| compound | symmetry | system | functional | remark | isotropic component of the nickel-61 hyperfine tensor [MHz] |
|---|---|---|---|---|---|
| cubic MgO | #225 | Ni-on-Mg substitution, charge 0, spin 1, about Oh symmetry, nucleus: Ni with 6 O at 2.11 Å, part of the defect and with the most spin | r2SCAN on HSE06 geometries | transition-metal guests' couplings missed their lab check; much of the isotropic part may be the PAW potential's error; the orbital term is left out, and may be large | 65.1 |